DFT results

## coherently strained Rh on Au(110)
rev-vdW-DF2 results
remark: the same calculation in r2SCAN+rVV10 missed its lab check on wetting; two layers have merged into one denser, buckled layer
formation energy per atom of monolayer 3 relative to the unstrained bulk metal: 0.23 eV

## amorphous form of InGaZnO4, O atom (bonded to 1 In, 1 Ga and 2 Zn; 3.45 Å from the defect) at an O vacancy (charge 0; the missing O was bonded to 1 In, 1 Ga and 1 Zn; nearest metals In at 1.4 Å, Ga at 1.6 Å, Zn at 2.3 Å, Zn at 2.8 Å and Zn at 3.0 Å)
DFT (r2SCAN) results
remark: not checked against measurements; a learned potential made the glass; with the core hole its sign may differ
O 1s binding energy shift in the initial-state approximation, relative to the O mean in the pristine film: -0.04 eV
initial-state ΔBE(O 1s) vs. the same atom without the defect: 0.18 eV

## H transfer from adsorbed N2H4 to adsorbed acac, giving Hacac* + NH2NH*, on Mo(110), Hacac: acetylacetone (enol), acac: acetylacetonate
harmonic transition-state theory on r2SCAN+rVV10//rev-vdW-DF2 results
remark: the same calculation in rev-vdW-DF2 missed its lab check on barriers
log10 of the backward rate constant in site⁻¹ s⁻¹ at 300 °C and unit coverages: 5.7

## the reaction CF3C(O)CC(O)O* → CF2C(O)CC(O)O* + F* on Cu(111)
harmonic transition-state theory on RPBE//rev-vdW-DF2 results
log10 kf(200 °C) in s⁻¹: 2.3
log10 kf(300 °C) in s⁻¹: 4.2
log10 kf(400 °C) in s⁻¹: 5.5
log10 of the backward rate constant in site⁻¹ s⁻¹ at 300 °C and unit coverages: 10.4

## surface reaction Al(CH3CH(CH2)CH3)Cl(ads) → Al(CH3CH(CH2)CH3)(ads) + Cl(ads) on RhAl(110) with Al/Rh termination
r2SCAN+rVV10//rev-vdW-DF2 results
remark: this method puts whole depositions too far uphill
ΔrE for separately adsorbed species: -0.15 eV

## free-standing (001) slab of polar orthorhombic (Pca21) HfO2 with 6 cation layers, polar axis c, with 1 × (O²⁻ added on the positive face and O²⁻ taken off on the negative face) per 26 Å² cell, faces named by its polarization as cut
r2SCAN on r2SCAN+rVV10 geometries results
remark: not checked against measurements; the film left that phase as it relaxed, and what it became depends on the search
slab energy in excess of the bulk crystal divided by the total area of both surfaces: 1.569 J/m2
energy with respect to the bulk monoclinic (P21/c) phase: 489.4 meV per cation
vacuum level difference between the polar faces (positive minus negative): 0.00 eV

## a C vacancy with 3 N in place of 3 Si beside it near the interface of SiO2 on the polar faces of 4H-SiC, 3.8 Å into the 4H-SiC from interface 1, the Si face, (0001), of 4H-SiC against SiO2
hybrid DFT (HSE06) results
remark: one site in one model; this method missed its lab check
isotropic C-13 hyperfine parameter of the atom with the largest spin population, charge +4: 127.2 MHz

## single gas-phase pair of neutral Te and W atoms, lowest electronic state found, classical scattering, repulsive part of the potential, vs. center-of-mass energy
scalar-relativistic r2SCAN results
remark: not checked against measurements
momentum-transfer cross section at 100 eV: 5.76 Å²
momentum-transfer cross section at 300 eV: 3.71 Å²
momentum-transfer cross section at 1000 eV: 2.11 Å²
momentum-transfer cross section at 3000 eV: 1.19 Å²

## amorphous WO3, OH coverage 4.1 nm⁻² (native WOx model), MoCl5 adsorbed on a full inhibitor layer of bis(dimethylamino)dimethylsilane (bound by SiMe2(NMe2)2 + 2 H* → SiC4H13N* + C2H7N; 2.0 per nm²), less one molecule per cell,, 1.46 nm² supercell
optB88-vdW//r2SCAN+rVV10 results
remark: not checked against measurements; one patch of a glass that a learned potential made
non-dissociative adsorption energy (negative if bound): -1.89 eV

## moly disilicide (I4/mmm), freestanding 0.59-nm-thick (101)-oriented thin film, 6-atomic-layer slab, Si-terminated on both sides, unrelaxed spacing of 0.99 Å to the subsurface Mo layer, ordered O adlayer of 7.4 atoms/nm² on the top surface
PBEsol on rescaled r2SCAN geometries results
remark: this method missed its lab check on elements' work functions
work function Φ averaged over both faces: 5.69 eV

## Mo_3 on the (101) face of α-cristobalite SiO2, single silanol number 4.9 OH/nm², most stable cluster geometry obtained, surface reaction not included
DFT-PBEsol results
remark: the same calculation in r2SCAN+rVV10 missed its lab check; may include a change of the surface itself; rests on an intact structure that is metastable against reacting with the surface; the flat form isn't level
binding energy of one atom to the rest of the adsorbed cluster, relative to an isolated adatom (positive if bound): 3.49 eV

## clean Ir(111) surface, surface Ir atom (bonded to 9 Ir, and to C of the adsorbate; 0.2 Å above the adsorbate-free surface's top heavy atom) beside intact adsorbed CO, at a coverage of 0.98/nm²
r2SCAN ΔSCF on r2SCAN+rVV10 geometries results
iridium 4f7/2 electron binding energy below the Fermi level after calibration against a single experimental peak: 61.08 eV
XPS chemical shift of Ir 4f7/2 from the substrate component: 0.27 eV
initial-state part of BE(Ir 4f7/2) − BE(substrate Ir 4f7/2): -0.07 eV
final-state contribution to the Ir 4f7/2 core-level shift relative to the substrate peak: 0.34 eV

## In-Ga-Zn oxide (amorphous, 4:2:3 metal atomic ratio), O atom (bonded to 1 In, 2 Ga and 1 Zn; 2.84 Å from the defect) at an O vacancy holding two H (charge +2; as one H on metal and a hydroxyl; the missing O was bonded to 2 In and 2 Ga; nearest metals Ga at 1.8 Å, Ga at 2.2 Å, In at 2.4 Å, In at 2.5 Å and Zn at 3.5 Å)
DFT (r2SCAN) results
remark: not checked against measurements; a learned potential made the glass; without the cell's charged background, about 0.2 eV higher per unit of positive charge; with the core hole its sign may differ
O 1s binding energy shift in the initial-state approximation, relative to the O mean in the pristine film: 0.47 eV
initial-state ΔBE(O 1s) vs. the same atom without the defect: 0.04 eV

## free-standing (11-20)-cut membrane of corundum-structured Ga2O3 (R-3c) comprising 7 cationic layers, indices in the a, b, c = 5.0, 5.0, 13.4 Å setting, adsorbate-free
one-shot HSE06 on r2SCAN+rVV10 orbitals and geometries results
remark: not checked against measurements; the k-mesh can miss a band edge
bulk-referenced electron affinity (average of the two surfaces): 4.56 eV

## CoAl (Pm-3m), interstitial Cl, under 1 bar of Cl2, if no compound forms
DFT (r2SCAN) results
remark: not checked against measurements; run without spin, though r2SCAN would give the crystal moments; the small cell strains the interstitial, raising its energy
log10 of the equilibrium concentration of dissolved Cl in atoms per host atom at 100 °C: -109.0
log10 of the equilibrium concentration of dissolved Cl in atoms per host atom at 400 °C: -62.4
log10 of the equilibrium concentration of dissolved Cl in atoms per host atom at 800 °C: -40.7

## polar orthorhombic (Pca21) ZrO2 with Te on 12.5% of the cation sites, stress-free, one quasi-random Zr28Te4O64 cell
DFT (LDA) results
remark: not checked against measurements
mean optical dielectric constant: 5.83